Computed values

| Formula | Functional | Remark | σ[ε(+1/-1)] over samples, each charge at its lowest-energy site [eV] |
|---|---|---|---|
| interstitial H in amorphous In-Si oxide (In:Si = 5:1) | DD-PBE0 | a learned potential made the glass; not checked against measurements; some of its traps are shallow in r2SCAN, and may ionise in a larger cell | 0.09 |